Computed values

When NbW2 [Cmcm] (under biaxial strain of -1.2% in the (100) plane) is calculated with r2SCAN (remark: without LO-TO splitting), the top optical phonon is 269 cm-1. We ran PBEsol on Al3InN3As [R3m] (under biaxial strain of +0.75% in the (0001) plane) (remark: doubtful: the k-mesh, or the interpolation on it, may be too coarse; without LO-TO splitting) and found that its top optical phonon is 717 cm-1. When In2AlPSb2 [I-4m2] is calculated with PBEsol (remark: without LO-TO splitting), the top optical phonon is 326 cm-1. When SrAl2S4 [I422] (+1.6% biaxial strain in the (110) plane) is calculated with PET-OMat-S (machine-learned potential) (remark: without LO-TO splitting), the top optical phonon is 487 cm-1. We ran PBEsol on SnHfSi2O7 [C2] (remark: without LO-TO splitting) and found that its top optical phonon is 991 cm-1. When Al2InNi3 [P4/mmm] is calculated with HSE06 (remark: without LO-TO splitting), the top optical phonon is 346 cm-1. We ran PBEsol on InTi2Mo [P4/mmm] (remark: without LO-TO splitting) and found that its top optical phonon is 287 cm-1. When Sc2Se [I4/mmm] is calculated with r2SCAN (remark: without LO-TO splitting), the top optical phonon is 299 cm-1.